DFT results

Task: estimate the DFT (r2SCAN) result for a F–K defect pair (FO–KSn) in alpha-stannous oxide [P4/nmm, No. 129] (charge state 0) (remark: such values missed their lab check, which had only other elements).
Answer: Sn 3d EB(defective) − EB(pristine) in the initial-state picture for an atom 4.8 Å from the defect centre -0.23 eV

Q: What does DFT-PBEsol give for tetragonal (P42/nmc) Hf0.75Zr0.25O2 with Mg on 3.12% of the cation sites and compensating vacancies on 1.56% of the O sites (stress-free, one quasi-random Hf23Zr8MgO63 cell) (remark: the same calculation in r2SCAN+rVV10 missed its lab check; functionals disagree widely)?
A: The mean static dielectric constant at fixed strain is 73.5, the smallest principal component of the clamped static dielectric tensor is 19.8, the intermediate principal component of the static permittivity tensor (clamped) is 93.8 and the largest eigenvalue of the static dielectric tensor at fixed strain is 107.0.

Q: What does DD-RSH-CAM give for Fe at an interstitial site (Fe_i) in sphalerite (zinc(II) sulfide) (remark: a lower state may be missing; a charge may not be stable; a further charge may be stable; this method missed its lab check)?
A: The most positive stable charge state is 3 e.

Task: estimate the PBE0-D3(BJ) on r²SCAN+rVV10 geometries result for the reaction Si-H + H2S → Si-SH + H2 of one molecule with one Si-H bond in hydrogenated amorphous silicon, with 10% H (modelled as H12Si108) (at one 1.5 Å bond picked for a low transition state, with the attacked Si bonded to 1 H and 3 Si, and the leaving H to 1 Si) (remark: a learned potential made the glass; the highest of 3 saddles; a higher saddle may lie on the way; the gap nearly closes, so one determinant may be unreliable).
Answer: theoretical transition-state band gap at Γ 1.50 eV

Task: estimate the TASK result for a near-interface indium vacancy at the Al2O3/In0.5Ga0.5As(001) interface with cation termination (9.3 Å into the In0.5Ga0.5As from interface 2, the lower cation-terminated (001) face of In0.5Ga0.5As against Al2O3, at a site bonded to 4 As) (remark: one site in one model; shallow levels aren't counted; the defect moves or rebonds away from this site).
Answer: stable charge state q at EF = EV (In0.5Ga0.5As) 1 e and stable charge state at the CBM of In0.5Ga0.5As -3 e

Task: estimate the RPBE//rev-vdW-DF2 result for the reaction Al(CH2CHCH2)(CH3)2* → Al(CH2CHCH2)(CH3)* + CH3* on Al-terminated Ni2Al3(10-11) (remark: this method puts whole depositions too far uphill).
Answer: ΔrE for separately adsorbed species -0.43 eV

Task: estimate the r²SCAN on r²SCAN+rVV10 geometries result for the reaction Na-O + NH3 → Na-NH2 + H-O of one molecule with one Na-O bond in amorphous Na2Si2O5 (at one 2.2 Å bond picked for a low transition state and for a low product, with the attacked Na bonded to 3 O, and the leaving O to 1 Si and 2 Na at angles of 87° and 145° to the bond) (remark: not checked against measurements; a learned potential made the glass; other bonds change too; the search is unsure in glasses with a metal; includes a lasting rearrangement of the glass).
Answer: energy of the unreacted molecule adjacent to the bond vs. the isolated molecule and guest-free glass -0.42 eV

Q: What does r²SCAN with half a core hole give for an O atom (neighbours Ga at 1.93 Å (which has 6 O), Ga at 2.02 Å (5 O), In at 2.22 Å (6 O), In at 2.23 Å (6 O); 3.0 Å from the defect) at an O vacancy (charge +2; the missing O was bonded to 2 In and 1 Ga; nearest metals Ga at 2.0 Å, In at 2.2 Å, In at 2.6 Å, In at 3.0 Å and Ga at 3.4 Å) in a-InGaO (In:Ga = 2:1) (1 eV broadening, energies calibrated against the measured ZnO peak) (remark: such values missed their lab check; a learned potential made the glass)?
A: The oxygen K-edge photoabsorption onset (defined by σ reaching 0.25 Mb) is 531.80 eV, the centroid energy of the O K-edge absorption spectrum between 528 and 548 eV is 539.07 eV, the energy position of peak 1 of 3 in the O K-edge X-ray absorption near-edge structure is 533.2 eV, the absorption peak position E_peak at the O K edge (peak 2 of 3) is 534.8 eV and the energy of the 3rd of 3 peaks in the O K-edge XAS spectrum is 540.5 eV.